First-principles data

Cs1 H2 Ni1 [Cmcm]
functional: r2SCAN
magnetic moment per atom: 0.00 μ_B/atom

Sr7Mn2O10 [R-3m]
functional: r2SCAN
magnetic moment per atom: 0.00 μ_B/atom